[harmonic transition-state theory on RPBE//rev-vdW-DF2] CO* dissociation to C* and O* on the Si/Ti termination of Ti5Si3(0001) (remark: the program warned about an electronic state): log₁₀ of the forward rate constant k_f (s⁻¹) at 200 °C = 2.4, log₁₀ of the forward rate constant k_f (s⁻¹) at 300 °C = 4.3, log₁₀ of the forward rate constant k_f (s⁻¹) at 400 °C = 5.6, common logarithm of the reaction probability per molecule striking the surface from the gas at 300 °C = 0.0
[PBEsol ΔSCF on r2SCAN+rVV10 geometries] Ru(0001) with one hcp-bound O atom per four top-layer Ru atoms (2×2 periodicity), Si atom (in CH3ClSi; bonded to C and Cl, and to O and Ru of the surface) of reacted SiMeCl3 (split into CH3ClSi (on O and Ru) and 2 × Cl (on Ru)), coverage 0.99 per nm² (remark: its lab check passed, but had no case like this; other products may be lower): E_B(Si 2p3/2) (E_F = 0, calibrated to one experimental line) = 100.35 eV
[r²SCAN] amorphous 3:1:1 indium-gallium-zinc oxide, O atom (bonded to 2 In and 2 Zn; 3.15 Å from the defect) at an O vacancy (charge +2; the missing O was bonded to 3 In and 1 Zn; nearest metals In at 2.2 Å, In at 2.4 Å, Zn at 2.7 Å, In at 2.7 Å and Zn at 2.9 Å) (remark: such values missed their lab check; a learned potential made the glass): ¹⁷O quadrupolar coupling constant C_Q = -2.22 MHz, η_Q = 0.53
[B2GP-PLYP-D3(BJ)//ωB97X-D3(BJ)] gas-phase DEA channel PH2(NiPr2) + e⁻ → PH2⁻ + NiPr2 (remark: not checked against measurements): reaction threshold energy from thermochemistry at 0 K = 1.59 eV
[HSE06] Pca2₁ Hf0.5Zr0.5O2 with 6.25% Na on cation sites, compensated by vacancies on 4.69% of O sites, stress-free, one quasi-random Hf15Zr15Na2O61 cell, single domain, axis 1 the long one and 3 along the polarization as counted from fluorite (remark: not checked against measurements): stiffness coefficient C44 = 67 GPa, stiffness coefficient C55 = 58 GPa, stiffness coefficient C66 = 79 GPa
[optB88-vdW//rev-vdW-DF2] reaction Rh(CH2CHCHCH2)(Cp)* → Rh(Cp)* + CH2CHCHCH2* on Rh(111) precovered with 10.2 O per nm², 1.57 nm² cell (remark: the same calculation in rev-vdW-DF2 missed its lab check on clean surfaces' barriers; an adsorbate's ring lies on the surface, and has nearly left its metal; DFT didn't follow the whole path): E_TS − E_IS, with the adsorbed reactant as initial state = 0.76 eV
[optB88-vdW//rev-vdW-DF2] SiH2I2 adsorbate on the CoSi(100) slab with mixed Co–Si termination and a pre-existing Cl adlayer of 8.5 atoms/nm², 1.17 nm² cell (remark: a rough estimate, and no saddle): molecular penetration barrier of the covering layer, gas-phase reference = 1.03 eV
[PBEsol on rescaled r2SCAN geometries] wolfram (Pm-3n), S interstitial migration (remark: not checked against measurements): migration barrier for 3D diffusion without ZPE correction = 0.87 eV, activation energy for three-dimensional migration including r2SCAN zero-point energy = 0.84 eV
[HSE06 on r2SCAN geometries] amorphous Ga-Zn oxide (Ga:Zn = 1:2), Zn atom (with a share of the trapped electrons; neighbours O at 1.94 and 1.97 Å; nearest metal Zn at 2.37 Å; 2.89 Å from the defect) at interstitial H (charge -1; as a hydroxyl; nearest metals Ga at 2.4 Å, Zn at 2.4 Å, Zn at 2.5 Å, Zn at 2.6 Å and Zn at 2.7 Å) (remark: such values missed their lab check; a learned potential made the glass; metals trap two of the electrons, and in HSE06 such forms are almost never as stable as charge +1): ⁶⁷Zn NMR quadrupolar coupling parameter C_Q = 44.5 MHz, η_Q = 0.50
[r²SCAN] monoclinic HfO2 (P21/c), Zr on Hf's site next to interstitial Cu, charge -1 (remark: such values missed their lab check): initial-state shift in O 1s core-electron binding energy (ΔCEBE) from its perfect-crystal value, for a single atom 1.7 Å from the defect center = 0.02 eV, initial-state shift in O 1s core-electron binding energy (ΔCEBE) from its perfect-crystal value, for a single atom 2.1 Å from the defect center = -0.20 eV, O 1s binding energy shift from the defect-free crystal in the initial-state approximation, for one atom 2.3 Å from the defect centre (lower value of 2 site types at this distance) = -0.51 eV, initial-state O 1s core-level shift (CLS, binding-energy scale) from pristine bulk for one atom in the shell 2.3 Å from the defect center, higher in value of the shell's 2 site classes = -0.15 eV, initial-state shift in O 1s core-electron binding energy (ΔCEBE) from its perfect-crystal value, for a single atom 2.8 Å from the defect center = -0.29 eV, initial-state shift in O 1s core-electron binding energy (ΔCEBE) from its perfect-crystal value, for a single atom 3.0 Å from the defect center = -0.04 eV
[PBEsol on rescaled r2SCAN geometries] NbN (P-6m2), F trapped at a vacancy of Nb (remark: not checked against measurements): log₁₀ c_v for 50% F trapping at 100 °C (c_v in vacancies per host atom) = -41.6, log₁₀ c_v for 50% F trapping at 400 °C (c_v in vacancies per host atom) = -23.5, log₁₀ c_v for 50% F trapping at 800 °C (c_v in vacancies per host atom) = -15.1
[HSE06] Ga_As near the interface of Al2O3-capped, cation-terminated In0.5Ga0.5As(001), 5.0 Å into the In0.5Ga0.5As from interface 1, the upper cation-terminated (001) face of In0.5Ga0.5As against Al2O3, at a site bonded to 2 Ga + 2 In (remark: one site in one model): total spin magnetisation in charge state 0 = 0.00 μB, distance from the Ga atom to its nearest bonded neighbour, Ga, charge state 0 = 2.425 Å, intrinsic atomic orbital (IAO) partial charge of Ga in charge state 0 = -0.15 e
[harmonic transition-state theory on RPBE//rev-vdW-DF2] the reaction Ta(CH3O)4(NH3)* → Ta(CH3O)4(NH2)* + H* on N-terminated ε-TaN(10-11) (remark: a bond is so stretched that an adsorbate may be little more than its pieces): log10 of the backward rate constant in site⁻¹ s⁻¹ at 300 °C and unit coverages = -1.6
[ωB97M-V//ωB97X-D3(BJ)] Cp2WH2 + TiCl4 → Cp2W(H)Cl + TiHCl3 exchange in the gas phase (remark: not checked against measurements; the saddle lies below the separated products): enthalpic barrier at 298 K from infinitely separated reactants along the singlet reaction path = 85.0 kJ/mol
[r2SCAN+rVV10 with PBEsol's Born charges and ε∞] rutile-phase TiO2 containing 1 V in place of Ti and 1 N in place of O per 16 formula units, lowest arrangement found, stress-free, space group Cm, the ideal rutile cell's axes a ≤ b, single domain at 0 K and fixed strain (remark: this method missed its lab check; the cell is polar, so this may be a frozen ferroelectric's response; undoped rutile TiO2 comes out much too soft): mean static dielectric constant ε_0 = 241, static relative permittivity along the a axis = 205, static permittivity in the b direction = 205, static relative permittivity along the c axis = 315
[HSE06] baddeleyite (zirconium(IV) oxide), F at the O position adjacent to a F interstitial (F_O–F_i), charge -1, spin 1/2, on the O site with 3 Zr at a mean 2.09 Å, about C1 symmetry, nucleus: Zr with 6 O at 2.03 to 2.30 Å and 1 F at 2.34 Å, 3.42 Å from the atom with the most spin (remark: hardly checked against measurements for such a metal; the orbital term is left out, and may be large; the isotropic part lacks core polarization): ⁹¹Zr anisotropic hyperfine coupling constant b (A∥ = a + 2b) = -0.89 MHz